1. Mn2NiCuSb2 (manganese nickel copper antimonide) (space group R3m, #160): DFT (r2SCAN) bulk elastic modulus 101 GPa
2. Y3InC3 (yttrium indium carbide) (space group Pmma, #51): DFT (r2SCAN) bulk elastic modulus 84 GPa
3. intermetallic CaMgRh (space group Pnma, #62): DFT (r2SCAN) bulk elastic modulus 62 GPa
4. intermetallic SrScPt2Zn2 (space group P-3m1, #164): DFT (r2SCAN) bulk elastic modulus 78 GPa
5. BaSrRu2Ge2 (space group P4mm): DFT (r2SCAN) bulk elastic modulus 31 GPa
6. TaV2B4 (space group Immm): DFT (r2SCAN) bulk elastic modulus 299 GPa
7. intermetallic LaSc2Ga3 (space group P4/mmm, #123): DFT (r2SCAN) bulk elastic modulus 73 GPa
8. intermetallic MgPt6Bi (space group P4/mmm, #123): DFT (r2SCAN) bulk elastic modulus 196 GPa
9. intermetallic SrAg2 (space group P6/mmm, #191): DFT (r2SCAN) bulk elastic modulus 42 GPa
10. Y2NiPt3Si4 (yttrium nickel platinum silicide) (space group P-4m2, #115): DFT (r2SCAN) bulk elastic modulus 162 GPa
11. Ti8C3P2N3 (space group P-3m1): DFT (r2SCAN) bulk elastic modulus 235 GPa
12. GdYCu2O4 (gadolinium yttrium copper oxide) (space group P-3m1, #164): DFT (r2SCAN) bulk elastic modulus 125 GPa
13. CdClO15Rb4V5 (space group P4, #75): DFT (r2SCAN) bulk elastic modulus 39 GPa
14. Ti3NbAl2N2 (titanium niobium aluminum nitride) (space group P3m1, #156): DFT (r2SCAN) bulk elastic modulus 176 GPa
15. Ti3NbV2(PO4)6 (space group R3): r²SCAN+U bulk elastic modulus 135 GPa
16. Al2Cu2Se3Te (space group C2, #5): DFT (r2SCAN) bulk elastic modulus 67 GPa
17. intermetallic Mg8RhPd2 (space group Immm, #71): DFT (r2SCAN) bulk elastic modulus 70 GPa
18. RbCaBr2Cl (space group P4/mbm): r²SCAN+rVV10 bulk elastic modulus 25 GPa
19. Al2O3 (space group C2/c): DFT (r2SCAN) bulk elastic modulus 216 GPa [measured: Al2O3 (phase not stated): bulk modulus = 239 GPa]
20. Ca5Ag2Ge (space group I4/mcm): DFT (r2SCAN) bulk elastic modulus 36 GPa
21. La5TaN6 (space group C2/m): DFT (r2SCAN) bulk elastic modulus 147 GPa
22. Ca2PtIrN2 (calcium platinum iridium nitride) (space group Pmmm, #47): DFT (r2SCAN) bulk elastic modulus 123 GPa
23. FO12Sc3Se4 (space group P6_3, #173): DFT (r2SCAN) bulk elastic modulus 56 GPa
24. lithium tetraselenophosphate (space group P-43m, #215): r²SCAN+rVV10 bulk elastic modulus 10 GPa
25. KO12Sb3Zn4 (space group R3, #146): DFT (r2SCAN) bulk elastic modulus 127 GPa
26. intermetallic YMgAg (space group P-62m, #189): DFT (r2SCAN) bulk elastic modulus 62 GPa
27. LaTiNbO6 (space group P-31c): DFT (r2SCAN) bulk elastic modulus 148 GPa
28. La6RhS2Se3 (space group C2/m, #12): r²SCAN+rVV10 bulk elastic modulus 76 GPa
29. intermetallic MgInBi (space group F-43m, #216): r²SCAN+rVV10 bulk elastic modulus 41 GPa
30. intermetallic Y3Mg2Au3Sn (space group Amm2, #38): DFT (r2SCAN) bulk elastic modulus 83 GPa
31. C7H8CuIN2O2 (space group P-1): r²SCAN+rVV10 bulk elastic modulus 17 GPa
32. intermetallic ThCoGa (space group P-62m, #189): DFT (r2SCAN) bulk elastic modulus 118 GPa